compound	symmetry	functional	atomic volume [Å3/atom]
Cs2Pt3AgTl4	P6/mmm	DFT-r2SCAN	39.8